DFT results

## SnF4(001) slab, reaction Sn* + 4 F* + SiH4(g) → Sn vacancy + SnHF3(g) + SiH3F(g) at a top Sn atom (originally bonded to 6 F), 1.65 nm² surface cell
HSE06-D3(BJ)//r²SCAN+rVV10 results
remark: r2SCAN+rVV10 missed its lab check on which materials etch
overall reaction energy per atom removed: 2.98 eV

## orthorhombic titanium disilicide (Fddd), interstitial tantalum (Ta(i)) diffusion, c > b > a
r²SCAN results
Bader charge on Ta in the most stable configuration: 0.74 e
μ(Ta) in the lowest-energy state: 0.0 μB
defect-induced volume change upon relaxation, lowest-energy state: 24.7 Å3
closest Ta-Si contact in the lowest-energy structure: 2.55 Å
closest Ta-Ti contact in the lowest-energy structure: 2.56 Å

## the gas-phase dissociation TaCl2Br → TaClBr + Cl
CCSD(T)//ωB97X-D3(BJ) results
remark: not checked against measurements; a ground state's spin is unsure
bond dissociation energy (BDE) at 0 K: 4.66 eV

## amorphous SiO2 with 4.1 OH per nm², tetraisopropoxohafnium adsorbed on a full inhibitor layer of (dimethylamino)trimethylsilane (bound by SiMe3(NMe2) + H* → SiC3H9* + C2H7N; 2.8 per nm²), 1.45 nm² cell
HSE06-D3(BJ)//r²SCAN+rVV10 results
remark: not checked against measurements; one patch of a glass that a learned potential made; the slab has a lower form
adsorption energy for molecular (undissociated) adsorption, negative if favourable: -0.91 eV

## amorphous Al2O3 film surface with an areal OH density of 7.2/nm², reaction O-H* + BuCCH → O-(BuCCH·H)* (BuCCH = 1-hexyne), 10 Pa gas pressure, 1.11 nm² cell
transition-state theory on HSE06-D3(BJ)//r²SCAN+rVV10 results
remark: r2SCAN+rVV10 missed its lab check on sticking probabilities; includes a surface proton's move; one patch of a glass that a learned potential made; other bonds change too; the slab has a lower form
activation energy for reaction out of the adsorbed state from the Arrhenius equation at 250 °C: 1.46 eV
log k (base 10, k in s⁻¹) for the surface reaction from the adsorbed state at 250 °C: -3.2
base-10 logarithm of the reverse rate coefficient in s⁻¹ at 250 °C: -0.4
base-10 logarithm of the per-site forward rate in s⁻¹ at 250 °C, assuming no reverse reaction: -7.7

## the reaction MoO(HCl)(NH2)Cl2* → MoO(NH2)Cl2* + HCl* on Mo/N-terminated β-Mo2N(001)
rev-vdW-DF2 results
remark: this method puts whole depositions too far uphill
energy of reaction with all species adsorbed separately: -0.06 eV

## the aqueous cleavage of the Y-O bond of YF2(H2O)-OY(OH)2(H2O) (a cluster model of Y2O3) by HF, 3 further explicit waters, etchant at 1 mol/L, a path on which the metal first binds the new group
ωB97M-V/SMD//B3LYP-D4 results
remark: this method missed its lab check; the change with temperature is unreliable; the metal has fewer neighbors than in many solids, so may react far more easily than its film; the metal may hold too few waters; ωB97M-V's barriers on metals are below measured ones; forms with a further bridge, which can be much lower, were left out
largest free energy barrier at 80 °C measured from the reactants or any preceding minimum: 47.9 kJ/mol
log10 of the Eyring rate constant per bond (s⁻¹) at 80 °C and 1 M etchant: 5.8

## the gas-phase abstraction Cu(iPr-amd) + CH3 → Cu(CH3CH(CH3)NC(CH3)NC(CH3)CH3) + CH4, iPr-amd: N,N'-diisopropylacetamidinate
transition-state theory with Eckart tunneling on r²SCAN-D4//ωB97X-D3(BJ) results
remark: not checked against measurements; overstated, as the saddle lies below the reactants
log₁₀ of the rate coefficient in cm³ molecule⁻¹ s⁻¹ at 100 °C in the high-pressure limit: -9.2
log₁₀ of the rate coefficient in cm³ molecule⁻¹ s⁻¹ at 200 °C in the high-pressure limit: -9.2
log₁₀ of the rate coefficient in cm³ molecule⁻¹ s⁻¹ at 300 °C in the high-pressure limit: -9.1
log₁₀ of the rate coefficient in cm³ molecule⁻¹ s⁻¹ at 400 °C in the high-pressure limit: -9.1

## cubic PtBaP (P213), at the r2SCAN equilibrium geometry
r²SCAN + SOC + Boltzmann transport with a constant mean free path results
remark: not checked against measurements
Δρ_⊥/ρ_0 (orbital, averaged over three axes, Bλ = 100 T·nm): 2.1 %
Δρ_⊥/ρ_0 (orbital, averaged over three axes, Bλ = 1000 T·nm): 110 %
longitudinal orbital magnetoresistance Δρ/ρ at Bℓ = 100 T nm, averaged over three axes: 0.41 %
longitudinal orbital magnetoresistance Δρ/ρ at Bℓ = 1000 T nm, averaged over three axes: 6.3 %

## amorphous In-Ga-Zn oxide (In:Ga:Zn = 1:2:1), O atom (of a hydroxyl; neighbours Zn at 1.92 Å (which has 4 O), Zn at 1.99 Å (5 O); H at 0.964 Å; 0.96 Å from the defect) at interstitial H (charge +1; as a hydroxyl; nearest metals Zn at 2.4 Å, Zn at 2.5 Å, Zn at 2.7 Å, Ga at 3.1 Å and Ga at 3.1 Å)
r²SCAN with a full core hole results
remark: such values missed their lab check; a learned potential made the glass
ΔE_onset (O K-edge XAS, relative to the same atom without the defect): 1.03 eV
shift of the intensity-weighted mean energy of the O K-edge absorption vs. the same atom with the defect absent: 0.63 eV

## substitutional nitrogen impurity (N_O) in an amorphous oxide of In and Ga in the atomic ratio 3:1, at an O position whose bonds measured 1.89 and 1.98 Å to Ga and 2.15 and 2.45 Å to In before the defect was created
HSE06 results
remark: a learned potential made the glass; not checked against measurements, and a related check on crystals missed; one site in one model
(+/-) thermodynamic transition level above the valence band edge: 1.95 eV

## bare Mo(110) slab, reaction Hf(NMe2)4 → Hf(NMe2)3* + NMe2* (Hf(NMe2)4 = tetrakis(dimethylamido)hafnium) at a full inhibitor layer of acetylacetone (enol) (bound by Hacac → C5H7O2* + ½ H2; 3.3 per nm²), 10 Pa gas pressure, 1.54 nm² cell
transition-state theory on rev-vdW-DF2//r²SCAN+rVV10 results
remark: not checked against measurements; from a constrained structure, not a true saddle; the final products' energy is unknown; the inhibitors move aside, over an unknown barrier; with estimated vibrations
log10 of the site-normalised net rate (s⁻¹) at 150 °C, parallel reactions not considered: -58.4
log10 of the site-normalised net rate (s⁻¹) at 250 °C, parallel reactions not considered: -48.5
log10 of the site-normalised net rate (s⁻¹) at 350 °C, parallel reactions not considered: -41.7